Computed values

r2SCAN meta-GGA run on triclinic MoNb6Ti2 in P-1, #2 finished: shear modulus of elasticity = 43.3 GPa, Young modulus = 120 GPa, ν = 0.38, crystallographic density Dx = 7.90 g cm⁻³, modulus of hydrostatic compression = 165 GPa, universal elastic anisotropy (AU) = 0.41
r2SCAN meta-GGA run on La2CoSn2 in C2/m finished: D(EF) with spin-orbit interaction = 0.32 per eV per atom
r2SCAN meta-GGA run on tetragonal Pd5Ni2 in I4/mmm, #139 finished: bulk modulus = 190 GPa
r²SCAN+rVV10 run on PbInSbBr6 in P-31c finished: principal EFG component Vzz at the Sb site = 0.50 ×10²¹ V/m², ηQ(Sb) = 0.00, unsigned quadrupole coupling constant (QCC) of Sb = 6.54 MHz, highest zero-field quadrupole resonance frequency of the Sb nuclei = 1.96 MHz, principal EFG component Vzz at the Br site = -20.4 ×10²¹ V/m², ηQ(Br) = 0.99
r2SCAN meta-GGA run on ScZr2 in P6/mmm finished: DOS at EF = 1.04 per eV per atom
r2SCAN meta-GGA run on rhombohedral Ag4Mg2LaCa in R-3m, #166 finished: Ca-3d N(EF) per eV per Ca atom = 0.56, La-5d N(EF) per eV per La atom = 1.48, La-4f N(EF) per eV per La atom = 0.10, Ag-4d N(EF) per eV per Ag atom = 0.037
r2SCAN meta-GGA run on monoclinic Ag2IrBa6 in P21/c, #14 finished: Bader partial charge averaged over Ba sites = 0.85 e, Bader partial charge averaged over Ir sites = -2.05 e, Bader partial charge averaged over Ag sites = -1.52 e
r2SCAN meta-GGA run on Ti4VBi2 in I4/mcm finished: absorption cross section per unit volume of a small sphere in water from 400 to 700 nm = 12 μm²/μm³, absorption cross section per unit volume of a small sphere in water from 700 to 1350 nm = 3.5 μm²/μm³